Task: estimate the transition-state theory on optB88-vdW//r2SCAN+rVV10 result for the reaction O-H* + HfCl4 → O-HfCl3* + HCl at a full inhibitor layer of bis(dimethylamino)dimethylsilane (bound by SiMe2(NMe2)2 + H* → SiC4H12N* + C2H7N; 2.1 per nm²) on a-SiO2 with a surface OH coverage of 4.1 per nm² (1.45 nm² cell, gas at 10 Pa) (remark: not checked against measurements; one patch of a glass that a learned potential made; the slab has a lower form; with estimated vibrations).
Answer: Arrhenius desorption energy E_des of the gaseous product, T = 250 °C 0.37 eV and log10 k in s⁻¹ for the product desorption step at 250 °C 12.0